the reaction cyclo[C(C)CCCHCHCH]* → CCCHCHCHCC* on Ru(10-15) | harmonic transition-state theory on rev-vdW-DF2 (remark: this method missed its lab check on barriers) | log10 of the forward rate constant in s⁻¹ (200 °C) 4.3 | log10 of the forward rate constant in s⁻¹ (300 °C) 5.9 | log10 of the forward rate constant in s⁻¹ (400 °C) 7.0 | log10 of the backward rate constant in s⁻¹ (300 °C) 6.0
H loss from cyclo[CCH(O)CH2CH2CCHCH2CH]* to the surface, giving cyclo[CCH(O)CH2CH2CCHCHCH]* + H*, on Rh(111) | harmonic transition-state theory on optB88-vdW//rev-vdW-DF2 (remark: the same calculation in rev-vdW-DF2 missed its lab check on barriers) | log10 of the forward rate constant in s⁻¹ (200 °C) 7.5 | log10 of the forward rate constant in s⁻¹ (300 °C) 8.5 | log10 of the forward rate constant in s⁻¹ (400 °C) 9.2 | log10 of the backward rate constant in s⁻¹ (300 °C, per site at unit coverages) 2.3
the reaction SiF4* → SiF3* + F* on Mo(321) | harmonic transition-state theory on optB88-vdW//rev-vdW-DF2 (remark: the same calculation in rev-vdW-DF2 missed its lab check on barriers; the saddle is mainly another motion than the bond's breaking) | log10 of the forward rate constant in s⁻¹ (200 °C) 10.5 | log10 of the forward rate constant in s⁻¹ (300 °C) 10.8 | log10 of the forward rate constant in s⁻¹ (400 °C) 11.0 | log10 of the backward rate constant in s⁻¹ (300 °C, per site at unit coverages) -3.5 | log10 of the reaction probability per collision from the gas (300 °C) -1.2
breakdown of Ir(C2H4)(CO)3 already adsorbed on iridium (111) into Ir(CO)3* and C2H4* | harmonic transition-state theory on rev-vdW-DF2 (remark: this method missed its lab check on barriers; a ligand is bound by another atom than usual; an earlier saddle may be higher) | log10 of the forward rate constant in s⁻¹ (200 °C) 3.6 | log10 of the forward rate constant in s⁻¹ (300 °C) 5.4 | log10 of the forward rate constant in s⁻¹ (400 °C) 6.7